DFT results

We ran PBEsol at r2SCAN's lattice on Al on C's site next to N on C's site in C in Fd-3m (charge -2, Cs symmetry) and found that its average N–C bond length (2 bonds of the defect N, 96-site supercell, single k-point) is 1.355 Å.